Within PET-OMAD-S (machine-learned potential), RuNiGe4 in R-3m is found to have a cell volume per atom of 15.8 A^3/atom.